Calculated properties

trigonal PoTe2 (P-3m1, No. 164) by r²SCAN+D4 -> V/N 35.8 Å³/atom